At the transition-state theory on RPBE with r²SCAN+rVV10's prefactor level, a single Ru adatom at an A step (with a square microfacet) of Os(0001) (remark: the same calculation in r2SCAN+rVV10 missed its lab check on barriers) shows a rate per path of hopping on the terrace (25 °C) of 12 s⁻¹, a rate per path of hopping on the terrace (100 °C) of 2400 s⁻¹, a rate per path of hopping on the terrace (250 °C) of 1.1e+06 s⁻¹ and a rate per path of hopping on the terrace (400 °C) of 3.1e+07 s⁻¹.
At the transition-state theory on PBEsol with r²SCAN+rVV10's prefactor level, a single Sb atom adsorbed at the B step edge (triangular microfacet) of Ir(111) (remark: the same calculation in r2SCAN+rVV10 missed its lab check on barriers) shows a rate per path of hopping on the terrace (25 °C) of 1.3e+07 s⁻¹, a rate per path of hopping on the terrace (100 °C) of 1.4e+08 s⁻¹, a rate per path of hopping on the terrace (250 °C) of 2.3e+09 s⁻¹ and a rate per path of hopping on the terrace (400 °C) of 1.1e+10 s⁻¹.